According to RPBE, S substituted on the Co sublattice at the Si-terminated CoSi2(111) ‖ N-terminated WC-type TaN(0001) coincidence interface (one solute atom per 0.86 nm², matched at 7:12 surface cells, rotated by 10.9°, TaN strained by -2.2% and -2.2%) (remark: not checked against measurements; an idealized interface, with no sites tried inside the TaN; a lower structure may exist; the clean interface may be only metastable) has a minimum segregation energy over all sites, relative to a substitutional site in bulk CoSi2 (negative if bound) of -0.90 eV.